hexagonal WS2(0001) on a cubic CdTe(111)B substrate by r2SCAN+rVV10 → work of separation 0.348 J/m², shortest distance across 2.96 Å, interface dipole -0.367 eV
face-centered cubic Ag(100) on an antiperovskite K3OI(100) substrate by r2SCAN+rVV10 (remark: this method failed a lab check: work of separation) → work of separation 0.802 J/m²
C2/c Cu6Sn5(001) on Fm-3m SrO(100) by r2SCAN+rVV10 (remark: this method failed a lab check: work of separation) → work of separation 0.875 J/m²
Fm-3m LiI(110) on I-42d CuInSe2(110) by r2SCAN+rVV10 → work of separation 0.573 J/m², shortest distance across 2.75 Å, interface dipole -0.402 eV
cubic KCl(100) on a cubic KHgF3(100) substrate by r2SCAN+rVV10 → work of separation 0.891 J/m², shortest distance across 2.55 Å, interface dipole -0.0686 eV
hexagonal AlB2(0001) on an α-W(111) substrate by r2SCAN+rVV10 → work of separation 4.35 J/m², shortest distance across 2.54 Å, contact potential 0.288 eV
α-Al(111) on a rhombohedral Ca2PI(0001) substrate by r2SCAN+rVV10 (remark: this method failed a lab check: work of separation) → work of separation 0.172 J/m²
hexagonal TaB2(0001) on a rhombohedral Sr2NI(0001) substrate by r2SCAN+rVV10 (remark: this method failed a lab check: work of separation) → work of separation 0.468 J/m²
interface between Cu(111) and polar orthorhombic hafnia-structured HfO2(110) by r2SCAN+rVV10 (remark: this method failed a lab check: a work of adhesion's change between two substrates) → work of separation 1.30 J/m², work of adhesion (at most twice the metal's surface energy) 1.30 J/m², contact angle 107 degrees
Pm-3m TmAu(100) on Ibam SiS2(010) by r2SCAN+rVV10 (remark: this method failed a lab check: work of separation) → work of separation 2.36 J/m²
R-3 Ba2BiSbO6(10-14) on P63/mmc MoSe2(0001), fit 2 by r2SCAN+rVV10 → work of separation 0.353 J/m², shortest distance across 2.99 Å, interface dipole -0.0892 eV
tetragonal CdAs2(100) on a monoclinic Y2SiO5(11-1) substrate by r2SCAN+rVV10 → work of separation 0.724 J/m², shortest distance across 2.20 Å, interface dipole 1.03 eV